crystal, space group, functional, enthalpy of formation [eV atom⁻¹]
PbSiO4, C2221, r2SCAN, -1.79